Q: What does DFT (PBE) give for InSbSeTe<sub>2</sub> [Imm2]?
A: The mean atomic volume is 30 Å^3/atom.